Q: What does r2SCAN+rVV10 give for the reaction SbH* → Sb* + H* (decomposition of an adsorbed fragment; the group's H moves to a surface Ge atom that is bonded to its site) bridging neighbouring atoms of two dimers in one row (Ge and Ge) on Ge/Si(001)-2×1 with its top layer made of Ge and nothing else adsorbed (lateral cell size 2.36 nm²)?
A: The change in outward dipole moment per cell from the initial surface to the transition state is 0.02 e Å, the net Hirshfeld charge on the reacting Ge centre at the saddle point is 0.07 e, the net Hirshfeld charge on the reacting Sb centre at the saddle point is 0.18 e and the net Hirshfeld charge on the reacting H centre at the saddle point is -0.07 e.

Task: estimate the rev-vdW-DF2 on r2SCAN+rVV10 geometries result for the reaction Al-O + H2O → Al-OH + H-O of one molecule with one Al-O bond in amorphous LaAlO3 (at one 1.75 Å bond picked as typical, with the attacked Al bonded to 4 O, and the leaving O to 2 Al and 2 La at angles of 85°, 121° and 126° to the bond) (remark: barely checked against measurements; a learned potential made the glass; other bonds change too; probably about 0.2 eV too low, to judge by coupled cluster on molecules; the search is unsure in glasses with a metal).
Answer: TS energy (relative to the isolated molecule and bare glass) 1.22 eV

Q: What does r2SCAN+rVV10 give for a shorted capacitor of polar (Pca21) Hf0.5Zr0.5O2 (001) between N-ended TiN(111) electrodes (8 cation planes thick, ordered alloy, rock-salt TiN strained to fit the film, abrupt single-domain model, polarization counted from cubic fluorite) (remark: not checked against measurements; an electrode reconstructed)?
A: The polarisation perpendicular to the film for its central atomic structure at E = 0, relative to Fm-3m fluorite is 69.0 μC cm⁻², the electric displacement field at the center of the film is 73.0 μC cm⁻² and the out-of-plane strain at the film center relative to bulk with the same in-plane lattice parameters is -0.7 %.

Q: What does HISS give for V_Ge near the HfO2/Ge(001) interface (HfO2 on the upper Ge(001) face, interface 1, 4.7 Å into the Ge, site with 4 Ge bonds, EF = E_VBM(Ge), μ from Ge) (remark: one site in one model; not converged with the cell's size; not checked against measurements)?
A: The defect formation energy in charge state -1 is 3.97 eV, the defect formation energy in charge state -2 is 4.37 eV and the defect formation energy in charge state -4 is 6.60 eV.

Q: What does HSE06 on r2SCAN geometries give for an O atom (bonded to 4 Zn at 1.90 to 2.32 Å) in amorphous Ga-Zn-O with Ga:Zn = 1:5 (melt-quench model no. 3, without defects) (remark: such values missed their lab check; a learned potential made the glass)?
A: The electric quadrupole coupling constant C_Q of the O-17 nucleus is 2.99 MHz.

Task: estimate the r2SCAN with a full core hole result for an O atom (neighbours Zn at 2.00 Å (which has 4 O), Zn at 2.02 Å (4 O), In at 2.20 Å (6 O), In at 2.50 Å (5 O)) in a-In–Ga–Zn–O with cation ratio In:Ga:Zn = 5:1:6 (defect-free, melt-quenched sample 6, broadened by 1 eV, energy scale aligned to the experimental peak of ZnO) (remark: such values missed their lab check; a learned potential made the glass).
Answer: leading-edge position of the O K-edge XAS at σ_abs = 0.25 Mb 531.57 eV, center of gravity of the O K-edge absorption from 528 to 548 eV 537.99 eV, O K-edge XANES peak energy (peak 1 of 3) 534.5 eV, photon energy of O K-edge absorption peak 2 of 3 536.8 eV and hν at O K-edge XAS peak 3 of 3 545.4 eV

Task: estimate the HSE06 hybrid DFT result for a near-interface Ga vacancy, HfO2 on (110) GaAs (1.1 Å deep in GaAs, measured from interface 2 (lower (110) face of GaAs against HfO2), 3 As + 1 O neighbours) (remark: one site in one model; includes a wider rearrangement of the stack; the defect moves or rebonds away from this site; not converged with the cell's size; this method missed its lab check).
Answer: effective correlation energy U for defect charge q = -1 1.44 eV and effective correlation energy U for defect charge q = -2 -1.18 eV

Q: What does HSE06 on r2SCAN geometries give for a Ga atom (bonded to 4 O; 3.98 Å from the defect) at an O vacancy holding one H (charge +1; as H on metal; the missing O was bonded to 2 Ga and 2 Zn; nearest metals Ga at 2.2 Å, Zn at 2.4 Å, Ga at 2.4 Å, Zn at 2.6 Å and Ga at 3.5 Å) in amorphous Ga-Zn-O with Ga:Zn = 2:1 (remark: such values missed their lab check; a learned potential made the glass; the sign means little, as η is near 1)?
A: The C_Q(⁷¹Ga) is 18.7 MHz.

Task: estimate the r2SCAN+rVV10 result for the reaction AlCH3(g) + H* → AlH(CH3)* (insertion in a surface bond) at a surface N atom on H-covered (000-1) surface of GaN (H adatoms at 0.75 per surface atom, 1.05 nm² cell) (remark: not checked against measurements).
Answer: Ea from the adsorbed state 0.89 eV, transition state energy with respect to the isolated reactants -0.89 eV and activation energy for the back reaction 2.13 eV

Q: What does rev-vdW-DF2 give for the surface reaction HCOOH* → HCO* + OH* on Rh(211) precovered with 1.7 (EtCp)/nm² (lateral cell area: 1.78 nm²) (remark: this method missed its lab check on clean surfaces' barriers; the clean surface's cell may differ in width)?
A: The coverage-induced shift of the transition-state energy from its clean-surface value, both relative to the gas phase is -0.06 eV.

Task: estimate the G₀W₀@r2SCAN + r2SCAN+rVV10 relaxation energies result for the Pt_Al defect in AlSb (remark: spin-orbit coupling matters here, and is left out; less sure for a partly filled d or f shell; a doubtful quasiparticle; not converged with the cell's size; not checked against measurements).
Answer: ε(0/-) − Ev 0.88 eV

Q: What does DD-RSH-CAM give for Ni on Mo's site in 2H-MoS2 in P63/mmc (remark: less sure for a partly filled d or f shell; a lower state may be missing; this method missed its lab check)?
A: The ε(0/-) − Ev is 0.36 eV and the Ec − ε(0/-) is 1.02 eV.